r2SCAN meta-GGA gives an Er-for-B substitution in zinc-blende BP a N_unpaired (excluding 4f, q = +1) of 1 and a N_unpaired (excluding 4f, q = 0) of 0.0.